Simulation summary

SnBi3 (R-3m)
functional: r2SCAN+rVV10
n(Sn 5s) per atom summed over filled states: 1.7
centre of gravity of the occupied Sn 5s states with respect to the Fermi energy: -6.64 eV
n(Sn 5p) per atom summed over filled states: 2.4
centre of gravity of the occupied Sn 5p states with respect to the Fermi energy: -2.55 eV
n(Bi 6s) per atom summed over filled states: 1.8
centre of gravity of the occupied Bi 6s states with respect to the Fermi energy: -10.77 eV

Rb2AgYbCl6 (Fm-3m)
functional: r2SCAN+rVV10
n(Rb 4p) per atom summed over filled states: 6.0
occupied Rb 4p band centre relative to the VBM: -9.85 eV
n(Ag 4d) per atom summed over filled states: 9.8
occupied Ag 4d band centre relative to the VBM: -1.91 eV
n(Yb 5d) per atom summed over filled states: 1.9
n(Yb 4f) per atom summed over filled states: 13.2

NaTl2GdF6 (I4/m, tetragonal)
functional: r2SCAN meta-GGA
magnetic moment at the Gd site: 6.83 μ_B

Cs3Rb2NaAs2 (P3m1, trigonal)
functional: r2SCAN+rVV10
atomic volume: 42.6 Å³ per atom

Ti2NbPt (Ama2, orthorhombic)
functional: r2SCAN meta-GGA
3d-projected local density of states at the Fermi level per eV per titanium atom: 0.61
4d-projected local density of states at the Fermi level per eV per niobium atom: 0.63
5d-projected local density of states at the Fermi level per eV per platinum atom: 0.20

CaLa2P2 (P4/mbm, tetragonal)
functional: r2SCAN+rVV10
EFG tensor eigenvalue V_zz for Ca: -0.40 ×10²¹ V/m²
calcium electric field gradient (EFG) asymmetry parameter: 0.00
magnitude of C_Q(Ca): 0.397 MHz
highest ν_NQR(Ca): 0.085 MHz
EFG tensor eigenvalue V_zz for La: -12.6 ×10²¹ V/m²
lanthanum electric field gradient (EFG) asymmetry parameter: 0.12

Y5Sb4Te (Immm, orthorhombic)
functional: r2SCAN+rVV10
(ρλ)_max (worst transport axis): 45.5 ×10⁻¹⁶ Ω m²

FeCoZn (I4mm, tetragonal)
functional: r2SCAN meta-GGA
first-neighbor distance r(Fe–Co): 2.41 angstrom
first-neighbor distance r(Co–Zn): 2.54 angstrom

YSb2 (C2/m, monoclinic)
functional: r2SCAN+rVV10
N(E_F) with SOC: 0.27 per eV per atom

CuSeO3·2H2O (P212121)
functional: r2SCAN meta-GGA
bulk elastic modulus: 48 GPa

ScCu6Ga6 (Immm, orthorhombic)
functional: r2SCAN meta-GGA
bare conduction-electron plasma energy E_p: 5.44 eV
lowest bare plasma energy over all polarisations: 5.19 eV
lowest bulk plasmon energy: 14.80 eV
plasmonic quality factor −ε_1/ε_2 at 633 nm: 0.07
solar energy absorption of an opaque layer: 35 %
VLT (10 nm film): 18 %

La8RuRh2Ir (P2/m, monoclinic)
functional: r2SCAN meta-GGA
ΔH_f: -0.54 eV per atom

ScPt2ZnGa2 (P-3m1, trigonal)
functional: r2SCAN meta-GGA
⟨V_Bader⟩(Sc): 10.6 Å3
⟨V_Bader⟩(Pt): 23.4 Å3
⟨V_Bader⟩(Zn): 12.3 Å3
⟨V_Bader⟩(Ga): 13.4 Å3

Cu3Zn(OH)6Cl2 (R-3m)
functional: r2SCAN shifted to the HSE06 gap
photon energy hν at the 1 per micron onset of direct absorption: 3.93 eV
computed absorption edge offset above E_g: 0.01 eV
photon energy hν at the 10 per micron onset of direct absorption: 4.26 eV
α_dir(589 nm): 0.00 per μm
limiting efficiency of a 0.5-micrometre-thick solar cell based on the direct absorption spectrum: 0.1 %

Ni12Pd2Ge7 (P-6)
functional: r2SCAN meta-GGA
ΔH_f: -0.27 eV per atom

K2TlNpCl6 (P21/c, monoclinic)
functional: r2SCAN+rVV10 shifted to the HSE06 gap
refractive index n (λ → ∞): 1.70
electronic contribution to the dielectric constant: 2.90
real refractive index (589 nm): 1.73
Δn(λ → ∞): 0.029
optical birefringence at 589 nm: 0.033
V_d: 35